Co2Te3 (R-3) by DFT-PBE => net magnetic moment μ 0.1 μB/atom